| compound | symmetry | method | lowest zone-center optical phonon frequency (negative if imaginary) [1/cm] |
|---|---|---|---|
| VMoP2 | P-3m1 | PET-MAD-S 1.6 (machine-learned potential) | 214.8 |
| orthorhombic CrGe2 | Pnma | r2SCAN | 114.7 |
| trigonal ordered Hf0.5Ti0.5As0.5P0.5 | P-3m1 | PET-MAD-S 1.6 (machine-learned potential) | 100.5 |
| tetragonal Al4RhRu3 | I4/mmm | PBEsol | 154.2 |
| hexagonal RhLaGe | P63/mmc | PBEsol | 62.41 |
| hexagonal IrLi2Si3 | P63/mmc | MACE-MPA-0 (machine-learned potential) | 72.03 |
| tetragonal ordered Hf0.5Ti1.5P | I4mm | SevenNet-0 (machine-learned potential) | 113.0 |
| rhombohedral La4AsTe3 | R-3m | PET-MAD-S 1.6 (machine-learned potential) | 51.33 |
| monoclinic NbCs2Br2I4 | C2/m | PET-OMat-S (machine-learned potential) | 14.45 |
| trigonal IrNaS2 | P-3m1 | PBEsol | 116.7 |
| pseudobrookite TiSc2O5 | - | PBEsol | 101.2 |
| tetragonal Pd4PtFe5 | P4/mmm | EAM (force field) | 46.20 |